First-principles data

1. Rb₂NaIrBr₆ (11-20) surface (No. 164), 11.0 Å thin film: PBEsol calculated band gap 1.48 eV
2. ytterbium(II) bromide (110) surface (No. 60), 10.1 Å thin film: HSE06 (remark: doubtful) calculated band gap 3.09 eV
3. Ti₅TaRu₆ (001) surface (No. 71), 6.5 Å thin film: HSE06 calculated band gap 0.00 eV
4. cobalt pyrovanadate (No. 12): HSE06 calculated band gap 2.73 eV